Q: What does ωB97M-V//r²SCAN+rVV10 give for the reaction O-Mn(EtCp)* + NH3 → O-Mn(NH2)* + EtCpH (co-reactant's ligand exchange; following O-H* + Mn(EtCp)2 → O-Mn(EtCp)* + EtCpH; the grafted Mn is bonded to one O and one OH of the surface) on α-cristobalite SiO2(101) with 4.9 single silanols per nm² (1.63 nm² cell) (remark: r2SCAN+rVV10 missed its lab check on barriers; a lower path may exist)?
A: The Ea from the adsorbed state is 1.65 eV and the transition-state energy relative to the separated reactants is 0.67 eV.

Q: What does DFT (r2SCAN) give for an O atom (bonded to 2 Ga and 1 Zn; 3.66 Å from the defect) at interstitial H (charge -1; as H on metal; nearest metals Zn at 1.6 Å, Zn at 1.7 Å, Zn at 2.8 Å, Ga at 3.0 Å and Zn at 3.1 Å) in amorphous gallium-zinc oxide (2:1 Ga:Zn) (remark: such values missed their lab check; a learned potential made the glass; usually not the lowest form at this charge)?
A: The ¹⁷O C_Q is 5.60 MHz and the EFG asymmetry parameter η is 0.58.

Task: estimate the rev-vdW-DF2 result for the reaction SiHI2* → SiI2* + H* on Si-terminated Mo3Si(110) precovered with 14.8 F per nm² (1.35 nm² cell) (remark: this method missed its lab check on clean surfaces' barriers; the surface itself rearranges; the layer rearranges into a lower form than its reference; the layer has a lower arrangement that the search missed; the layer rearranges into a higher form than its reference, and a lower one may exist; may include a further rebuilding of the surface).
Answer: Ea,rev (from separately adsorbed products) 0.86 eV

Q: What does r²SCAN+rVV10 give for 4H polytype SiC(11-20), adsorbed F coverage 3.7 nm⁻² on the initially clean surface (1.07 nm^2 surface supercell)?
A: The mean Bader charge of added F bonded to 1 Si is -0.88 e and the average F–Si distance for added F with 1 bonded Si neighbours is 1.594 Å.

Task: estimate the hybrid DFT (HSE06) result for O_i point defect near the interface of a-ZrO2 on a-SiO2 (depth of 0.8 Å in amorphous ZrO2 from interface 1, 2 O neighbor(s) in charge state +2, 3 Zr neighbor(s) in charge state -2) (remark: one site in one model; the defect moves or rebonds away from this site; its depth differs with its charge).
Answer: total spin moment in charge state -2 0.00 μB, nearest-neighbour distance of the O atom (O–Zr), q = -2 1.958 Å and Q(O) from IAO analysis, charge state -2 -0.78 e

Q: What does LAK on r²SCAN geometries give for an In atom (bonded to 5 O; 3.59 Å from the defect) at interstitial H (charge +1; as a hydroxyl; nearest metals Zn at 2.4 Å, Ga at 2.5 Å, Zn at 2.5 Å, In at 2.9 Å and In at 3.1 Å) in amorphous In-Ga-Zn-O (In:Ga:Zn = 3:2:1) (remark: such values missed their lab check, which had only other elements; a learned potential made the glass)?
A: The ¹¹⁵In NQCC (C_Q) is 280 MHz.

Task: estimate the r²SCAN+rVV10 result for the reaction O-Sn(OMe)3* + H2O → O-Sn(OH)(OMe)2* + MeOH (co-reactant's ligand exchange; following O-H* + Sn(OMe)4 → O-Sn(OMe)3* + MeOH; the grafted Sn is bonded to one O and one OH of the surface) on hydroxylated rutile SnO2(110), with 4.7 terminal OH and 4.7 bridging OH per nm² (slab area 1.29 nm² per cell) (remark: not checked against measurements; sensitive to the slab's thickness; the starting surface has a lower form).
Answer: adsorption energy E_ads of the reactant (negative = exothermic) -0.79 eV, energy of the separated products relative to the separated reactants 0.06 eV, reaction energy at the best site found, after byproduct desorption and relative to the separated reactants -0.11 eV, energy of reaction with all products still adsorbed, relative to the isolated reactants -0.55 eV and energy change on desorption of the product molecule (adsorbed → gas) 0.61 eV

Task: estimate the RPBE on r²SCAN geometries result for Bi on Zr's site in amorphous ZrB2 (mean over sites) (remark: not checked against measurements; a learned potential made the glass).
Answer: energy of substitution with Bi and Zr chemical potentials taken from the bulk elements 4.64 eV

Q: What does DFT (r2SCAN) give for Pt on In's site in InAl3P4 (space group P-43m) (an ordered alloy) (remark: this charge state isn't settled)?
A: The Bader charge of the Pt atom in charge state +1 is -0.24 e, the Bader charge of the Pt atom in charge state 0 is -0.22 e and the Bader charge of the Pt atom in charge state -1 is -0.29 e.

Task: estimate the CCSD(T)//ωB97X-D3(BJ) result for the gas-phase dissociative electron attachment e⁻ + TeMe(NiPr2) → TeMe⁻ + NiPr2 (remark: not checked against measurements).
Answer: thermodynamic energy threshold E_thr at 0 K 0.06 eV

Task: estimate the HSE06 ΔSCF on r²SCAN+rVV10 geometries result for an N atom (in C7H11NTi; bonded to 2 C and Ti) of the adsorbed product of the step O-H* + O-Ti(C5H5)(NMe2)2* → (O)2Ti(C5H5)(NMe2)* + HNMe2 (earlier: TiCp(NMe2)3 binds at O-H and loses NMe2 as HNMe2) on hydroxylated anatase TiO2(001), with 4.7 terminal OH per nm² (coverage 0.78 per nm²) (remark: its lab check passed, but had no case like this; the real surface's full reconstruction is left out; the product may have lower forms).
Answer: N 1s core ionization energy (relative to the vacuum level of the surface with no adsorbate, calibrated using one experimental peak) 402.95 eV

Task: estimate the r²SCAN+rVV10 with HSE06 band edges + a hydrogenic model with r²SCAN's band mass result for interstitial B in galena (PbS) (space group Fm-3m) (in the growth that favours it most, with chemical potentials relative to the elements of -0.15 eV for B) (remark: a lower state may be missing; not checked against measurements).
Answer: E_form at the VBM (q = 0) 3.04 eV

Task: estimate the r²SCAN+rVV10//rev-vdW-DF2 result for the reaction CH3* → CH2* + H* on Rh(100) (remark: the same calculation in rev-vdW-DF2 missed its lab check).
Answer: Ea from the adsorbed reactant 0.34 eV

Task: estimate the rev-vdW-DF2//r²SCAN+rVV10 result for the reaction 1/2 H2(g) → H(surface) on H/Mo(100) with 10.1 H atoms nm⁻² adsorbed on the originally clean surface (0.79 nm^2 surface supercell) (remark: r2SCAN+rVV10 missed its lab check; r2SCAN+rVV10's magnetism here may be an artefact).
Answer: mean reaction energy between zero coverage and this coverage -0.63 eV and mean reaction energy between 7.6 nm⁻² and this coverage -0.57 eV

Q: What does r²SCAN ΔSCF on r²SCAN+rVV10 geometries give for a C atom (in C9H21O3Ti; bonded to 3 H and C; one of 6 alike) of the adsorbed product of the step O-H* + Ti(OiPr)4 → O-Ti(OiPr)3* + iPrOH on am-Ta2O5 with a surface OH concentration of 4.7 per nm² (adsorption density 0.79 nm⁻²) (remark: not checked against measurements; one small patch, and a learned potential made the glass; the surface is metastable, as it has a lower form; the product may have lower forms)?
A: The core-level C 1s binding-energy shift (relative to C bonded to 3 H and C in gaseous Ti(OiPr)4) is -0.70 eV, the initial-state part of the C 1s shift (relative to C bonded to 3 H and C in gaseous Ti(OiPr)4) is 0.08 eV and the final-state (screening) part of the C 1s shift (relative to C bonded to 3 H and C in gaseous Ti(OiPr)4) is -0.78 eV.

Task: estimate the r²SCAN+rVV10 result for ZrCp(NMe2)3 adsorbed on hydroxylated β-Ga2O3(010), with 5.8 terminal OH and 5.8 bridging OH per nm² (adsorbed without dissociation, 0.73/nm²).
Answer: surface deformation energy 0.15 eV, E(adsorbate in adsorbed geometry) − E(relaxed free adsorbate) 0.13 eV, interaction energy between the deformed adsorbate and the deformed surface -1.54 eV and nonlocal dispersion component of E_ads -0.70 eV

Q: What does PBEsol on rescaled r²SCAN geometries give for the W_Ru + C_i defect complex in Ru (space group No. 194) (periodic simulation cell of 96 sites) (remark: not checked against measurements)?
A: The binding energy of the lowest-energy configuration found (positive = attractive) is 0.135 eV.

Task: estimate the DFT (r2SCAN) result for a Ga vacancy with added H near the interface of amorphous HfO2 on amorphous InGaZnO4 (1.0 Å into the amorphous InGaZnO4 from interface 1) (remark: one site in one model; its depth differs with its charge; this method missed its lab check).
Answer: oxygen-hydrogen bond length, charge state +1 0.990 Å, harmonic O–H stretching wavenumber in charge state +1 3210 cm^-1, O-H stretch wavenumber with anharmonic correction, charge +1 2869 cm^-1, harmonic O–D stretching frequency, charge state +1 2337 cm^-1 and anharmonic stretch wavenumber of the O-D bond, charge +1 2159 cm^-1

Q: What does HSE06-D3//r²SCAN+rVV10 give for HNMe2 adsorbed on fluorinated MgO(111), with 13.1 bridging F per nm² (adsorbed without dissociation, 1.09/nm²) (remark: not checked against measurements)?
A: The binding energy to the surface (negative if bound) is -0.38 eV.

Task: estimate the DD-RSH-CAM result for I on S's site in Ge4Se3S (space group P-1) (an ordered alloy) (remark: a further charge may be stable; this method missed its lab check).
Answer: max. stable charge state q 1 e and lowest stable charge state q 0.00 e

Q: What does binary-encounter-Bethe (BEB) theory on G0W0 levels//ωB97X-D3(BJ) give for gaseous CoHF (name: fluorohydridocobalt) (remark: not checked against measurements)?
A: The peak electron-impact total ionization cross section (TICS) is 5.21 Å² and the E(σ_max) for electron-impact ionization is 106 eV.

Task: estimate the r²SCAN+rVV10 with HSE06 band edges result for an O_i center in antimonselite (Sb2Se3) (dopant-favourable growth limit, μ_O − μ_O(elemental) = -2 eV) (remark: a lower state may be missing; not checked against measurements).
Answer: E_form at the VBM (q = +2) 0.82 eV, E_form at the VBM (q = +1) 1.36 eV, E_form at the VBM (q = 0) 1.46 eV, E_form at the VBM (q = -1) 2.30 eV, E_form at the VBM (q = -2) 2.37 eV and formation energy ΔEf with the Fermi level at the center of the bandgap 0.95 eV

Q: What does ωB97M-V//ωB97X-D3(BJ) give for gaseous Sc(NH2)(NEtMe)2 (name: amidobis(ethylmethylamido)scandium)?
A: The N 2p character of the vertically ionized orbital is 72 %, the H 1s character of the vertically ionized orbital is 18 %, the Sc 3d character of the vertically ionized orbital is 5 % and the r_rms of the orbital vacated on vertical ionisation is 1.6 Å.

Q: What does r²SCAN+rVV10 give for a T-phase (P42/nmc) Hf0.5Zr0.5O2 (101) film with 6 layers of metal ions and vacuum on both sides (indexed on a 3.6 × 3.6 × 5.2 Å cell, Hf and Zr in alternate planes, bare, 2 Nd for Hf and 1 O vacancy per 45 Å² cell, dopants in the outermost cation layer) (remark: not checked against measurements; the doped film is only metastable)?
A: The solution energy of Nd taking up hexagonal Nd2O3 and giving off monoclinic HfO2 is -1.064 eV per Nd and the ΔE_vac(doped) − ΔE_vac(undoped) with ΔE_vac taken as dopant-side face minus far face is -0.26 eV.

Task: estimate the r²SCAN on HSE06 geometries result for the (Si_Hf–C_O) defect complex in ordered Hf0.5Zr0.5O2 (space group No. 7) (polar orthorhombic phase, Hf and Zr in alternate (001) planes, charge -1, spin 1/2, on the O site with 2 Hf and 2 Zr at a mean 2.19 Å, about C1 symmetry, nucleus: Zr with 6 O at 2.04 to 2.28 Å and 1 C at 2.33 Å, 2.33 Å from the atom with the most spin) (remark: this charge is never the stable one).
Answer: CQ(⁹¹Zr) -18.1 MHz and integrated spin magnetization in the atom's Voronoi volume 0.054 electrons

Q: What does hybrid DFT (HSE06) give for a Ti_B center in cubic BN (charge 0, spin 1/2, about D2d symmetry, nucleus: B with 4 N at 1.53 to 1.58 Å, 2.61 Å from the atom with the most spin, mean of 4 alike) (remark: in a test radical the isotropic part was over 25% off the all-electron value)?
A: The boron-11 hyperfine tensor eigenvalue closest to zero is -1.59 MHz, the intermediate-magnitude principal value of the ¹¹B hyperfine tensor is 1.96 MHz, the principal ¹¹B hyperfine coupling constant with the largest absolute value is -2.09 MHz and the core contribution to A_iso(¹¹B) is -0.10 MHz.

Task: estimate the RPBE//rev-vdW-DF2 result for the elementary step CHC(O)CC(O)O* + * → CC(O)CC(O)O* + H* on Ir(100) (remark: not checked against measurements).
Answer: reaction energy for separately adsorbed reactants and products 0.26 eV

Q: What does rev-vdW-DF2 give for the band of the B-H stretch of BH3 bonded to Si (the lower in wavenumber of 2 such; one mode per cell) at the reacting site after the step B2H6(g) → BH3* + BH3(g) (at two neighbouring top atoms (bare Si and bare Si)) on otherwise H-terminated Si(111) (supercell cross-section 1.2 nm²) (remark: the product may have lower forms)?
A: The mean bond distance of the stretching bonds is 1.245 Å.

Task: estimate the r²SCAN+rVV10 result for CoCp2 adsorbed on bare hexagonal La2O3(0001) (adsorbed without dissociation, 0.83/nm²).
Answer: Q_Bader(adsorbate), net 0.02 e, vacuum level shift upon adsorption -0.58 eV and unsigned net spin moment of the adsorbate by Hirshfeld population analysis 0.96 μB

Q: What does PBEsol on r²SCAN geometries give for tantalum in place of an nickel atom in amorphous Ni50Ta50 (site average) (remark: the same calculation in r2SCAN missed its lab check; a learned potential made the glass; some hops end in hardly any well; only 1 site gave a value; sites were chosen for an easy hop of the host's atom)?
A: The vacancy-assisted diffusion activation energy measured from the Ni self-diffusion value (difference of migration barriers, less the binding to the vacancy) is 0.69 eV.

Task: estimate the ωB97X-D3(BJ) result for the gas-phase ligand exchange Ti(N(CH3)2)4 + SiH2Cl2 → TiH(N(CH3)2)3 + SiHCl2N(CH3)2.
Answer: entropy change at 298 K and 1 bar from the separated reactants to the singlet activated complex of step 2 of 2 -215.5 J/(mol K) and change in zero-point energy from the free reactants to the transition state of step 2 of 2 on the singlet surface 8.1 kJ/mol

Q: What does DFT (r2SCAN) give for a free-standing 0.65 nm thick (11-20) film of MoP (space group P-6m2) (4 atomic layers, with 5.6 H atoms/nm² adsorbed in an ordered layer on the top face, 300 K, current along [1-100]) (remark: not checked against measurements; magnetic here, unlike the bulk, perhaps spuriously; functionals differ widely on its moments)?
A: The G_ball/W is 2.49 G₀/nm, the ballistic Landauer conductance per cross-sectional area G/A is 0.298 ×10¹⁵ S/m², the ballistic conductance per area normalized to the bulk value is 0.503, the (σ/τ)/(σ/τ)_bulk at equal constant τ is 0.190, the percentage of ballistic conductance carried by majority-spin electrons is 52 % and the ballistic conductance relative to the clean film along the same crystal direction is 0.972.